First-principles data

| crystal | case | functional | remark | initial-state O 1s core-level shift (CLS) from the mean O binding energy in the defect-free film [eV] | initial-state O 1s core-level shift (CLS) from the same atom's binding energy in the pristine structure [eV] |
|---|---|---|---|---|---|
| amorphous InGaZnO4 | O atom (bonded to 3 In and 1 Ga; 3.35 Å from the defect) at interstitial H (charge -1; as a hydroxyl; nearest metals Ga at 2.5 Å, In at 2.7 Å, In at 2.9 Å, In at 2.9 Å and Zn at 3.0 Å) | DFT (r2SCAN) | not checked against measurements; a learned potential made the glass; it may ionize in a larger cell; metals trap two of the electrons, and in HSE06 such forms are almost never as stable as charge +1; includes a lasting rearrangement of the glass; without the cell's charged background, about 0.2 eV higher per unit of positive charge; with the core hole its sign may differ | 0.25 | 0.28 |
| amorphous In-Ga-O with In:Ga = 3:1 | O atom (bonded to 3 In and 1 Ga; 2.69 Å from the defect) at an O vacancy holding one H (charge +1; as H on metal; the missing O was bonded to 1 In and 2 Ga; nearest metals Ga at 1.8 Å, Ga at 2.2 Å, In at 2.3 Å, In at 3.2 Å and Ga at 3.2 Å) | DFT (r2SCAN) | not checked against measurements; a learned potential made the glass; without the cell's charged background, about 0.2 eV higher per unit of positive charge; with the core hole its sign may differ | -0.14 | 0.12 |
| amorphous In-Ga-O with In:Ga = 2:1 | O atom (bonded to 4 In; 3.25 Å from the defect) at interstitial H (charge -1; as a hydroxyl; nearest metals In at 2.4 Å, In at 2.6 Å, In at 2.7 Å, In at 2.8 Å and Ga at 3.1 Å) | DFT (r2SCAN) | not checked against measurements; a learned potential made the glass; metals trap two of the electrons, and in HSE06 such forms are almost never as stable as charge +1; without the cell's charged background, about 0.2 eV higher per unit of positive charge; with the core hole its sign may differ | 0.09 | 0.30 |
| amorphous phase of In-Ga-Zn-O with 1:1:4 cation stoichiometry | O atom (bonded to 1 In and 3 Zn; 2.68 Å from the defect) at interstitial H (charge +1; as a hydroxyl; nearest metals Zn at 2.5 Å, Zn at 2.5 Å, In at 2.6 Å, Zn at 2.7 Å and In at 2.7 Å) | DFT (r2SCAN) | not checked against measurements; a learned potential made the glass; includes a lasting rearrangement of the glass; without the cell's charged background, about 0.2 eV higher per unit of positive charge; with the core hole its sign may differ | -0.22 | -0.02 |